First-principles data

According to GGA-PBEsol, a neutral N vacancy in KHf2N3 in I4/mmm has a vacancy-induced Δμ_tot of 0.00 μ_B.
According to r²SCAN, CePt8 in I4/mmm has a bulk elastic modulus of 227 GPa.
According to r²SCAN+U, monoclinic LaMoO4 in C2/c, monoclinic has a bulk elastic modulus of 131 GPa.
At the the study of doping limits (r²SCAN+rVV10, against HSE06's band edges) level, orthorhombic Rb2P3 in Fmmm, orthorhombic shows a VBM-referenced Fermi energy at the hole-doping limit of -0.61 eV and an n-type doping limit (E_CBM − E_F) of -0.57 eV.